First-principles data

Q: What does r²SCAN+rVV10 give for Ge4Se3Te (space group Pm)?
A: The atomic volume is 25 Å^3/atom.

Q: What does GW (G₀W₀@PBEsol) give for MgB$_2$C$_2$ (space group P$\bar{3}$m1)?
A: The computed band gap is 2.7 eV.

Q: What does PBE+U give for GaBiMn$_2$O$_5$ (space group P6$_3$/mmc)?
A: The a is 3.588 angstrom and the lattice parameter c is 22.92 angstrom.

Task: estimate the SevenNet-l3i5 (machine-learned potential) result for NiCo$_3$Fe$_4$ (space group Pmm2) (-2% biaxial strain parallel to (010)).
Answer: atomic volume 11 Å^3/atom

Q: What does BLYP give for V$_4$N (space group Pm$\bar{3}$m)?
A: The electronic DOS in a window of about ±0.2 eV centered on the Fermi energy is 1.396 states/eV per atom.

Q: What does DFT (LDA) give for PbMgO$_3$ (space group R3c) (at 5 GPa)?
A: The atomic volume is 11 Å^3/atom.

Task: estimate the MACE-MPA-0 (machine-learned potential) result for MoTaN$_2$ (space group P$\bar{3}$m1).
Answer: polycrystalline shear modulus in the Voigt-Reuss-Hill approximation 160.9 GPa, VRH-averaged elastic modulus E 422.6 GPa, elastic stiffness coefficient c$_{11}$ 587.2 GPa, elastic stiffness coefficient c$_{12}$ 272.1 GPa, elastic stiffness coefficient c$_{13}$ 244.7 GPa and elastic stiffness coefficient c$_{33}$ 710.9 GPa

Q: What does DFT (PBEsol) give for InGaAsBi (space group Pmm2)?
A: The ΔH$_f$ is 0.0 eV per atom.